Calculated properties

| formula | system | method | remark | energy of the 0/-1 transition level relative to the valence-band edge of InP [eV] |
|---|---|---|---|---|
| In dangling bond (backed by two P and one O) with Si in place of the In near the interface of Al2O3 on In-terminated InP(001) | 0.3 Å inside InP from interface 2, where its bottom cation-terminated (001) surface meets Al2O3 | TASK | one site in one model; a metastable level in HSE06; a nearby site is lower; a lower state of another sort isn't counted; the same calculation in HSE06 missed its lab check | 1.13 |